Calculated properties

| Crystal | Symmetry | Case | Functional | Remark | Result |
|---|---|---|---|---|---|
| Ge(100)-(2×1) with H-Ge-Ge-H surface dimers (one H per dimer atom) | - | reaction Ge-H* + SiH3Cl → Ge-Cl* + SiH4, 1.28 nm² surface unit cell, gas-phase pressure of 10 Pa | transition-state theory on optB88-vdW//r2SCAN+rVV10 | not checked against measurements | common logarithm of k_des in s⁻¹ for the volatile product at 250 °C 12.9 |
| CH3N/RuAl(100) (Al-terminated) | - | - | optB88-vdW//rev-vdW-DF2 | the same calculation in rev-vdW-DF2 missed its lab check | reaction energy to form it from the gases CH4, NH3 and H2 0.53 eV |
| gas-phase dissociative ionization e⁻ + GeMe3(NH2) → GeMe2(NH2)⁺ + CH3 + 2 e⁻ | - | - | r2SCAN-D4//ωB97X-D3(BJ) | not checked against measurements | thermochemical threshold at 0 K 9.07 eV |
| low-density a-SiO2 with one extra Mg atom | - | q = 0, ensemble mean over amorphous models, lowest-energy site in each | r2SCAN+rVV10 on r2SCAN geometries | not checked against measurements; the glass is a bond-switching model | dissolution energy relative to bulk Mg 0.25 eV; solution energy with a gas-phase Mg atom as reference -1.57 eV |
| gaseous In(dmp)3 | - | dmp: 3-dimethylaminopropyl | PBE0-D3(BJ) | - | permanent dipole moment 0.69 D; HOMO energy level -5.53 eV; calculated ΔE_HOMO-LUMO 5.28 eV; E_ZPE 1319.8 kJ mol⁻¹; standard molar entropy S°_m(298 K) 691 J/(mol K); harmonic vibrational frequency of the most intense IR band 2975 cm-1 |
| amorphous phase of In-Ga-Zn-O with 5:1:6 cation stoichiometry | - | Zn atom (bonded to 4 O; 1.90 Å from the defect) at an O vacancy holding one H (charge -1; as H on metal; the missing O was bonded to 1 In, 1 Ga and 2 Zn; nearest metals Zn at 1.9 Å, Ga at 1.9 Å, In at 2.2 Å, Zn at 2.3 Å and Zn at 3.4 Å) | LAK on r2SCAN geometries | such values missed their lab check; a learned potential made the glass; it may ionize in a larger cell; metals trap two of the electrons, and in HSE06 such forms are almost never as stable as charge +1; the sign means little, as η is near 1 | nuclear quadrupole coupling constant C_Q of ⁶⁷Zn 35.9 MHz |
| PtSi | Pnma | Al_{Pt} defect | RPBE + defect scattering theory | not checked against measurements; the crystal distorts easily, so it may depend on the cell | isotropic average of the dilute-limit defect resistivity per at.% 35.2 μΩ cm per at.% |
| amorphous In-Ga-O with In:Ga = 3:1 | - | O atom (bonded to 3 In; 3.23 Å from the defect) at an O vacancy (charge 0; the missing O was bonded to 1 In and 2 Ga; nearest metals Ga at 1.5 Å, In at 1.9 Å, Ga at 2.4 Å, Ga at 2.7 Å and Ga at 3.5 Å) | r2SCAN meta-GGA | such values missed their lab check; a learned potential made the glass | NQCC C_Q for ¹⁷O 5.80 MHz; asymmetry parameter of the nuclear quadrupole interaction 0.32 |
| orthorhombic Hf0.5Zr0.5O2(100)/amorphous SiO2 stack | - | Zr atom (bonded to 7 O at 1.97 to 2.54 Å; 2.2 Å from the defect's centre; 1.3 Å into the orthorhombic Hf0.5Zr0.5O2 from the interface) at an O vacancy (charge +2; 0.4 Å into the orthorhombic Hf0.5Zr0.5O2 from the interface) in a stack | PBEsol ΔSCF on HSE06 geometries | atoms' shifts narrowly missed their lab check; one small model of the interface; the alloy is an ordered stand-in; atoms move off their sites | core-level Zr 3d binding-energy shift (relative to the mean line inside the orthorhombic Hf0.5Zr0.5O2 without the defect) 0.08 eV; initial-state part of the Zr 3d shift (relative to the mean line inside the orthorhombic Hf0.5Zr0.5O2 without the defect) -0.06 eV; Zr 3d core-level shift due to final-state effects, taking as reference the mean line inside the defect-free orthorhombic Hf0.5Zr0.5O2 film 0.14 eV |
| gas-phase dissociative ionization e⁻ + BMe2(NCO) → BMe(NCO)⁺ + CH3 + 2 e⁻ | - | - | r2SCAN-D4//ωB97X-D3(BJ) | not checked against measurements | thermochemical threshold at 0 K 10.40 eV |
| (001)-(2×1) surface of Si0.75Ge0.25 strained to silicon (−1.0%), hydrogen-terminated away from the reaction site | - | reaction Ge2H6(g) → GeH3* + GeH3* (dissociative adsorption; GeH3 goes to the Ge atom and GeH3 to the Si atom) at the two atoms of one dimer (bare Si and bare Ge), slab model with a 2.36 nm² lateral cell | r2SCAN+rVV10 | not checked against measurements; one random arrangement of the alloy; other bonds change too; the product isn't quite the equation's | energy change on going from the separated reactants to the product -1.05 eV |
| bare W(110) surface | - | C atom (in C8H10O2Ru; bonded to 2 H, C and Ru; one of 2 alike) of reacted tricarbonyl(2,3-dimethylbutadiene)ruthenium (split into C8H10O2Ru (on W) and CO (on W)), coverage 0.88 × 10¹⁴ cm⁻² | r2SCAN on r2SCAN+rVV10 geometries | other products may be lower | atoms-in-molecules (AIM) charge on C in the ground state -0.15 e; spread of the C 1s initial-state shifts across like atoms (highest minus lowest) 0.17 eV |
| diamond cubic Si | Fd-3m | Fe on Si's site, charge -1, spin 5/2, about Td symmetry, nucleus: Fe with 4 Si at 2.39 Å, part of the defect and with the most spin | PBEsol on HSE06 geometries | not a gapped ground state in this method | atomic spin population (Voronoi partitioning) 3.386 electrons |
| C2H2 adsorbate on Mo(321) | - | - | r2SCAN+rVV10//rev-vdW-DF2 | the same calculation in rev-vdW-DF2 missed its lab check on binding energies | Gibbs free energy change on adsorption (harmonic) at 200 °C and 10 Pa -2.94 eV; Gibbs free energy change on adsorption (harmonic) at 300 °C and 10 Pa -2.68 eV; Gibbs free energy change on adsorption (harmonic) at 400 °C and 10 Pa -2.42 eV |
| an isolated pair of neutral Mn and Pb atoms | - | lowest electronic state found, relative to the separate atoms | scalar-relativistic r2SCAN | not checked against measurements | interaction energy at a separation of 0.8 Å 471.2 eV; interaction energy at a separation of 0.9 Å 294.8 eV |
| pristine NiAl(110) | - | O atom (bonded to C; O-C 1.17 Å) of intact adsorbed Co(CO)3(NO), coverage 1.08 × 10¹⁴ cm⁻² | r2SCAN+rVV10 | - | height above the topmost non-hydrogen atom of the adsorbate-free surface 2.8 Å |
| cadmoselite (CdSe) | - | P_{Se} defect | DD-RSH-CAM | a lower state may be missing; a charge may not be stable; this method missed its lab check on levels | full width at half maximum of the emission band at 300 K for electron capture at charge 0 0.34 eV |
| Pt(111)/wz-Al0.67Sc0.33N(0001)/Pt(111) heterostructure under short-circuit conditions | - | 8 cation planes thick, ordered alloy with zigzag chains of the rarer cation, fcc Pt strained to fit the film, abrupt single-domain model, with Al in place of all the outermost cations at its top interface, at the bottom electrode | spin-polarized r2SCAN+rVV10 on geometries relaxed without spin | the same calculation in r2SCAN+rVV10 missed its lab check; includes any change in the interface's bonding | electron barrier change ΔΦ_n upon polarization switching (away from the electrode minus toward it) -0.44 eV |
| a-Si3N4 with 4.3 NH2/nm² and 4.3 NH/nm² | - | reaction N-H* + Ru(EtCp)2 → N-Ru(EtCp)* + EtCpH (Ru(EtCp)2 = bis(ethylcyclopentadienyl)ruthenium) at a full inhibitor layer of dichlorodimethylsilane (bound by SiMe2Cl2 + H* → SiC2H6Cl* + HCl; 2.6 per nm²), 1.16 nm² surface unit cell, gas-phase pressure of 10 Pa | transition-state theory on rev-vdW-DF2//r2SCAN+rVV10 | not checked against measurements; a higher saddle may lie on the way; an unconfirmed saddle; its edge-sharing tetrahedra may be unusually reactive; one patch of a glass that a learned potential made; the slab has a lower form; with estimated vibrations | Arrhenius E_a of the reaction from the adsorbed state at 250 °C 4.02 eV; log k (base 10, k in s⁻¹) for the surface reaction from the adsorbed state at 250 °C -25.8; log10(k_rev/s⁻¹) at 250 °C 11.6; log10 of the reaction probability at 250 °C -37.9 |
| vapor-phase conversion of SiHCl3 and AlH3 into SiH2Cl2 and AlH2Cl by exchange of ligands | - | - | ωB97M-V//ωB97X-D3(BJ) | not checked against measurements | enthalpy of reaction at 298 K -68.3 kJ mol⁻¹; Gibbs free energy change for the reaction at 100 °C and 1 bar -75.2 kJ mol⁻¹; Gibbs free energy change for the reaction at 200 °C and 1 bar -77.0 kJ mol⁻¹; Gibbs free energy change for the reaction at 300 °C and 1 bar -78.7 kJ mol⁻¹; Gibbs free energy change for the reaction at 400 °C and 1 bar -80.4 kJ mol⁻¹ |
| amorphous phase of In-Ga-Zn-O with 2:1:1 cation stoichiometry | - | In atom (bonded to 6 O at 2.12 to 2.48 Å), quenched sample no. 3, free of defects | HSE06 on r2SCAN geometries | such values missed their lab check, which had only other elements; a learned potential made the glass | ¹¹⁵In NQCC (C_Q) 162 MHz |
| gaseous CH3CF3 | - | name: 1,1,1-trifluoroethane | ωB97X-D3(BJ) | - | bond length between C and H 1.090 Å; interatomic distance d(C-C) 1.504 Å; bond length between C and F 1.348 Å |
| SiO2(101) surface (α-cristobalite) bearing 4.9 OH/nm² as single silanols | - | reaction O-Zr(NMe2)3* + NH3 → O-Zr(NH2)(NMe2)2* + HNMe2 (co-reactant's ligand exchange; following O-H* + Zr(NMe2)4 → O-Zr(NMe2)3* + HNMe2; the grafted Zr is bonded to one O and one OH of the surface), slab model with a 1.63 nm² lateral cell | RPBE//r2SCAN+rVV10 | not checked against measurements | pre-reaction adsorption energy, negative when bound -0.02 eV; ΔE_rxn from the separated reactants to the separated products, at the most favourable site found -0.36 eV |
| the gas-phase reaction HfCpCl3 + C6H5OH → Hf(OC6H5)CpCl2 + HCl | - | second reactant: a molecular model of a phenolic hydroxyl; surface modeled: an oxidised carbon mask, or a resist | PW6B95-D3(BJ)//ωB97X-D3(BJ) | not checked against measurements | enthalpy of reaction at 298 K 10.6 kJ mol⁻¹ |